Simulation summary

| Formula | Case | Functional | Remark | Gibbs energy rise at 25 °C (between the two points that set ωB97M-V's barrier) [kJ/mol] |
|---|---|---|---|---|
| the aqueous cleavage of the Sn-O bond of Sn(OH)3-OGa(OH)2(H2O) (a cluster model of an oxide of In, Ga, Zn or Sn, such as IGZO or ITO) by acid hydrolysis with H3O⁺ | 3 further explicit waters, etchant at 1 mol/L, hydrolysis | B3LYP-D4/C-PCM | this method missed its lab check; the metal has fewer neighbors than in many solids, so may react far more easily than its film; the metal may hold too few waters; ωB97M-V's barriers on metals are below measured ones; forms with a further bridge, which can be much lower, were left out | 45.3 |
| hafnium silicate model compound SiF$_{3}$-OHf(OH)$_{3}$ undergoing Si–O cleavage by HF in aqueous medium | 3 added explicit waters, c(etchant) = 1 mol/L, along the associative path | B3LYP-D4/C-PCM | this method missed its lab check; the metal has fewer neighbors than in many solids, so may react far more easily than its film; the metal may hold too few waters; forms with a further bridge, which can be much lower, were left out | 36.7 |